Calculated properties

DFT-r2SCAN run on BaO₆RaSnZr [F4̄3m, #216] finished: average electron effective mass = 0.45 m_0
DFT (LDA) run on FH₄K₅ [R3̄m, #166] finished: average electron effective mass = 0.52 m_0
DFT-r2SCAN run on In4GaAsP4 [Imm2] finished: average electron effective mass = 0.07 m_0
DFT-r2SCAN run on Br₂Cl₂PbSr [P4̄m2, #115] finished: average electron effective mass = 0.48 m_0